compound  space group  case  functional  remark  formation enthalpy [eV]
MgZnO2  P-4m2  neutral O interstitial, 32-atom cell, from the pure elements  MACE-MPA-0 (machine-learned potential)  -  1.21
β-ThCl4  -  neutral missing Th atom, supercell size: 30 atoms, chemical potential limit: Cl-rich  DFT-PBEsol  doubtful: the cell, or its vacuum, may be too small for this result  1.11